DFT results

Q: What does r2SCAN+rVV10 give for amorphous LaAlON (27.6 at.% La, 14.2 at.% Al, 48.8 at.% O and 9.3 at.% N) (remark: a learned potential made the glass)?
A: The mean Born charge (Al) is 2.54 e, the mean Born charge (La) is 4.01 e, the mean Born charge (N) is -2.77 e and the mean Born charge (O) is -2.47 e.